{"compound": "AuPt3", "space_group": "Pm-3m, no. 221", "system": "(111) face, film 4.6 angstroms in thickness", "method": "DFT-PBE", "mean distance to the nearest neighbour [Å]": 2.777, "distance between the film's outermost nuclei [Å]": 2.820, "shortest distance between two atoms [Å]": 2.752}
{"compound": "SnTiO4", "space_group": "I-4m2, no. 119", "method": "DFT (LDA)", "lattice constant a [Å]": 3.815, "lattice constant c [Å]": 10.23, "density [g/cm³]": 5.144, "mean distance to the nearest neighbour [Å]": 1.970, "shortest distance between two atoms [Å]": 1.957}